Simulation summary

Crystal & Symmetry & Theory & Remark & ω_max(Γ) [cm-1] \\
\hline
TlInNP & R3m & PET-MAD-S 1.6 (machine-learned potential) & without LO-TO splitting & 444 \\
HgBe3S3Se & P3m1, trigonal & PET-OMat-S (machine-learned potential) & without LO-TO splitting & 599 \\